DFT results

Crystal  Symmetry  Theory  Result
MgPdGa5  P4/mmm  r²SCAN  L* value 88; CIELAB red-green coordinate a* 5; b* (CIELAB color) -1; C* (CIELAB color) 5
Y$_{3}$Ni$_{2}$Cu$_{9}$  #71  r²SCAN  resistivity × MFP, worst axis 23.3 ×10⁻¹⁶ Ω m²